Computed values

Calculations on the V_P defect in InP (charge +2, spin 1/2, about C3v symmetry, nucleus: In with 3 P at 2.51 Å, with the most spin, mean of 3 alike) with hybrid DFT (HSE06) (remark: this charge is never the stable one; the isotropic part lacks core polarization) yield a principal ¹¹⁵In hyperfine coupling constant of smallest magnitude of 80.2 MHz, a principal ¹¹⁵In hyperfine coupling constant of intermediate magnitude of 80.4 MHz and a largest-magnitude principal component of the indium-115 hyperfine interaction of 203 MHz.

Calculations on the N_i defect in InGaZnO4 [P2/m] (Ga and Zn ordered in rows, charge +2, spin 1/2, about Cs symmetry, nucleus: In with 6 O at 2.10 to 2.39 Å, 3.07 Å from the atom with the most spin, mean of 2 alike) with hybrid DFT (HSE06) (remark: the isotropic part lacks core polarization) yield a principal ¹¹⁵In hyperfine coupling constant of smallest magnitude of 46.8 MHz, a principal ¹¹⁵In hyperfine coupling constant of intermediate magnitude of 47.5 MHz and a largest-magnitude principal component of the indium-115 hyperfine interaction of 56.6 MHz.

With hybrid DFT (HSE06), we obtain for V_In-Mg_In in c-In2O3 (charge -1, spin 1/2, on the In site with 6 O at a mean 2.18 Å and the In site with 6 O at a mean 2.19 Å, about C1 symmetry, nucleus: In with 6 O at 2.11 to 2.47 Å, 2.47 Å from the atom with the most spin) (remark: the isotropic part lacks core polarization) a principal ¹¹⁵In hyperfine coupling constant of smallest magnitude of -36.0 MHz, a principal ¹¹⁵In hyperfine coupling constant of intermediate magnitude of -36.8 MHz and a largest-magnitude principal component of the indium-115 hyperfine interaction of -37.7 MHz.

With hybrid DFT (HSE06), we obtain for In on Si's site next to In on Si's site in diamond cubic Si [Fd-3m] (charge -1, spin 1/2, about D3d symmetry, nucleus: In with 3 Si at 2.51 Å and 1 In at 2.78 Å, part of the defect and with the most spin, mean of 2 alike) (remark: the isotropic part lacks core polarization) a principal ¹¹⁵In hyperfine coupling constant of smallest magnitude of -75.7 MHz, a principal ¹¹⁵In hyperfine coupling constant of intermediate magnitude of -75.7 MHz and a largest-magnitude principal component of the indium-115 hyperfine interaction of 334 MHz.

Calculations on the In_Hf defect in monoclinic HfO2 [P2_1/c] (charge 0, spin 1/2, about C1 symmetry, nucleus: In with 7 O at 2.09 to 2.49 Å, part of the defect, 2.49 Å from the atom with the most spin) with hybrid DFT (HSE06) (remark: a lower, rearranged state exists; the isotropic part lacks core polarization) yield a principal ¹¹⁵In hyperfine coupling constant of smallest magnitude of -125 MHz, a principal ¹¹⁵In hyperfine coupling constant of intermediate magnitude of -133 MHz and a largest-magnitude principal component of the indium-115 hyperfine interaction of -134 MHz.